First-principles data

We ran DFT-r2SCAN on Fr4Au4SeS3 (Imm2) and found that its hole mass (harmonic mean over directions) is 0.919 m_e, its highest zone-centre vibration of the computed cell is 333.5 cm⁻¹ and its energy of mixing from FrAuSe and FrAuS in the Cmcm structure is 0.994 meV/atom.
We ran DFT-r2SCAN on Nb5Mo (Cmmm) (-3.6% uniaxial strain along [010]) and found that its density of states within about 0.2 eV of the Fermi level is 1.155 states/eV per atom, its energy relative to the unstrained cell is 1.702 meV/atom and its uniaxial stress, positive in tension is -1.920 GPa.
When Sr5Sb2OTe (P4/mmm) is calculated with DFT-PBEsol, the bulk modulus is 41 GPa.
When ordered Mg0.5Zn0.5O (R3m) (-1.5% biaxial strain in the (0001) plane) is calculated with DFT-r2SCAN, the energy relative to the unstrained cell is 4.749 meV/atom and the mean in-plane stress, positive in tension is -4.171 GPa.
We ran DFT-HSE06 on InB3N4 (P-43m) and found that its calculated smallest direct gap is 4.639 eV.
When Cd7Sn (Fm-3m) (on the lattice of Ag7Sn) is calculated with DFT-r2SCAN (remark: without LO-TO splitting), the highest zone-center phonon is 204 cm⁻¹.
We ran LC-ωPBE on Ga2PN (P-4m2) and found that its calculated band gap is 5.06 eV.
We ran DFT (LDA) on Ag2ZrCl6 (R-3) (+1% biaxial strain in the (0001) plane) and found that its energy relative to the unstrained cell is 0.586 meV/atom and its mean in-plane stress, positive in tension is 0.417 GPa.
We ran DFT-r2SCAN on KZn2Cd2As3 (R-3m) and found that its formation energy is -0.32 eV per atom.
We ran DFT-r2SCAN on B7P2Bi3Sb2 (R3m) (at 2.5 GPa) (remark: without LO-TO splitting) and found that its highest zone-center phonon is 767 cm⁻¹.
We ran HISS on Hg2PbSSe2 (P3m1) and found that its volume is 30.8 Å³ per atom.
When ordered BaSrTiTe3.5Se0.5 (P1) is calculated with DFT-HSE06, the formation energy is -1.49 eV per atom.
We ran BLYP on K2BiRuO6 (Fm-3m) (remark: doubtful: it includes the strain energy of another functional's geometry) and found that its formation energy is -1.23 eV per atom.
We ran AM05 on PtAu2In (I-4m2) and found that its volume is 17.3 Å³ per atom.
When YHfAu4 (P4/mmm) is calculated with DFT-r2SCAN, the resistivity times mean free path, ρλ (along c) is 58.27 10⁻¹⁶ Ω m².
We ran DFT-r2SCAN on BaSrAuGe (R3m) and found that its resistivity from phonons at 300 K (in the basal plane) is 59.72 μΩ cm, its resistivity from phonons at 300 K (along c) is 379.4 μΩ cm, its electron-phonon coupling constant λ is 0.380 and its electrons' mean free path at 300 K is 4.451 nm.